Task: estimate the rev-vdW-DF2//r2SCAN+rVV10 result for the reaction OH* + aniline → NHPh* + H2O on GaN(0001), with OH on three in four of the top Ga atoms and H2O on the rest (1.05 nm² cell) (remark: not checked against measurements; other bonds change too; the polar slab has an unscreened field; the slab has a lower form).
Answer: final-state energy with products adsorbed, relative to reactants at infinite separation -0.18 eV, overall reaction energy, separated reactants to separated products 0.52 eV and product desorption energy 0.71 eV